Computed values

## α-cristobalite SiO2(101) surface with 4.9 single silanol groups per nm², band of the wag of CH2 bonded to two C (mixed with the C-C stretch of CH2 bonded to two C; C-C stretch of CH bonded to two C and Ir; the lower in wavenumber of 2 such; one mode per cell) at the reacting site after the step O-H* + Ir(MeCp)(chd) → O-Ir(chd)* + MeCpH (chd = 1,3-cyclohexadiene), slab model with a cell area of 1.6 nm²
DFT (PBEsol) results
remark: such values missed their lab check in r2SCAN+rVV10; the product may have lower forms
harmonic wavenumber: 1256 cm-1